First-principles data

* Al₅NAs₂Bi₂ in R3m, fixed Al₅NAs₂Sb₂ cell: r2SCAN meta-GGA average DOS within approximately ±0.2 eV of the Fermi level 0.163 states/eV per atom
* SrPbBi₂ in P4/mmm: r2SCAN+SOC average DOS within approximately ±0.2 eV of the Fermi level 0.486 states/eV per atom, average Fermi velocity 6.355 10⁵ m/s